| Compound | Space group | System | Method | Result | measured |
|---|---|---|---|---|---|
| O3-KCrS2 | - | biaxial ε_∥ = -3.6%, (0001) plane | DFT-r2SCAN | maximum site-projected spin moment 3.037 μ_B; strain energy 24.44 meV per atom; direction-averaged in-plane stress σ_ip (positive for tension) -5.522 GPa | unstrained KCrS2 (R-3m): ordered moment = 3.04 μB (for Cr, powder neutron diffraction) |
| CuIn2Al3O8 | Cm, #8 | biaxial ε_∥ = +1.6%, (001) plane | DFT-r2SCAN | maximum site-projected spin moment 0.085 μ_B | - |
| Mo3ReS8 | P-6m2 | +1.5% biaxial strain in the (0001) plane | PBE+D3(BJ) | maximum site-projected spin moment 0.284 μ_B; strain energy 4.260 meV per atom; direction-averaged in-plane stress σ_ip (positive for tension) 2.881 GPa | - |
| InFe3O6 | R3 | -2% biaxial strain in the (0001) plane | DFT-PBEsol | maximum site-projected spin moment 3.708 μ_B; direction-averaged in-plane stress σ_ip (positive for tension) -6.834 GPa | - |
| CdCoSeTe | Cm, #8 | - | DFT-HSE06 | maximum site-projected spin moment 2.371 μ_B | - |
| K2Fe3SnF12 | C2/m | - | PBE+U | maximum site-projected spin moment 3.780 μ_B | - |
| Li8VO6 | R-3, #148 | biaxial ε_∥ = +2.25%, (0001) plane | DFT-r2SCAN | maximum site-projected spin moment 1.004 μ_B | - |
| B2 ErZn | - | - | revPBE | maximum site-projected spin moment 2.404 μ_B | - |